DFT-r2SCAN gives FeSiB (131) in Cmcm, #63 (remark: on (131), N next to Si, H to Fe and Si) a r²SCAN co-adsorption energy of adjacent NH3 fragments of -0.99 eV.
DFT-r2SCAN gives the (10-1) surface of Hf2ZrC2 in C2/m (remark: on (10−1), N next to Hf and Zr, H to C) a r²SCAN co-adsorption energy of adjacent NH3 fragments of -1.39 eV.
DFT-r2SCAN predicts that TiTaC2 (10-14) in R-3m, #166 (remark: on (10−14), N next to Ta, H to C) has a r²SCAN co-adsorption energy of adjacent NH3 fragments of -0.15 eV.
DFT-r2SCAN predicts that ZrNbC2 (10-14) in R-3m, #166 (remark: on (10−14), N next to Zr, H to C) has a r²SCAN co-adsorption energy of adjacent NH3 fragments of -0.32 eV.
DFT-r2SCAN predicts that the (10-12) surface of Zr2TiN3 in P-3m1 (remark: on (10−12), N next to Zr, H to N) has a r²SCAN co-adsorption energy of adjacent NH3 fragments of -0.39 eV.
DFT-r2SCAN gives ZrNi4In (100) in F-43m, #216 (remark: on (100), next to Ni and Zr) a r²SCAN co-adsorption energy of adjacent NH3 fragments of -1.80 eV.
DFT-r2SCAN gives La3Ni6Si2 (110) in Im-3m, #229 (remark: on the LaNiSi side of (110), N next to La, H to La and Si) a r²SCAN co-adsorption energy of adjacent NH3 fragments of -2.03 eV.
DFT-r2SCAN gives HfCrSi (210) in Pnma, #62 (remark: on (210), next to Cr and Hf) a r²SCAN co-adsorption energy of adjacent NH3 fragments of -1.69 eV.